{"compound": "ZrTaSe4", "space_group": "P2/m", "method": "DFT-PBE", "remark": "doubtful: it includes the strain energy of another functional's geometry", "E_f [eV per atom]": -1.0}